Calculated properties

monoclinic Ca15Mg6Sb4As2S12 in C2/m was studied in r2SCAN+rVV10, where its density equals 3.04 g/cm³, its energy above competing phases equals 116 meV/atom and its cohesive energy equals 4.31 eV/atom.
Within r2SCAN meta-GGA, orthorhombic BaPdS in Cmcm is found to have a volume of 25.6 Å³ per atom.
Interstitial Cu in LaInN2 in Pnma was studied in r2SCAN meta-GGA (remark: may include the filling of a band), where its binding energy of one added Cu atom equals -3.40 eV.
rhombohedral Si2(CN2)3 in R-3c was studied in HSE06 hybrid DFT, where its theoretical band gap equals 4.65 eV.
Sr2BeSb2 in Pnma was studied in r2SCAN+rVV10, where its volume equals 30.4 Å³ per atom.
Within r2SCAN meta-GGA, tetragonal Sc3Al in P4/mmm is found to have a volume of 22.4 Å³ per atom.
Within r2SCAN+rVV10, rhombohedral boron nitride (BN) in R3m is found to have a hole mass in the lightest direction of 0.82 mₑ, a hole mass in the heaviest direction of 1.25 mₑ, a distance from the holes' edge to the other spin's of 0.00 eV and a holes' distance to the next band at their edge of 0.00 eV.
Ca3Pd2 in R-3 was studied in r2SCAN meta-GGA, where its theoretical band gap equals 0.00 eV.